Q: What does DFT (r2SCAN) give for C_O near the a-Al2O3/bixbyite In2O3(001) interface (2.5 Å past interface 1 into the bixbyite In2O3) (remark: one site in one model; one charge is only metastable; includes a wider rearrangement of the stack; the same calculation in HSE06 missed its lab check)?
A: The (+4/+3) charge-transition level measured from the valence-band top of bixbyite In2O3 is 2.63 eV.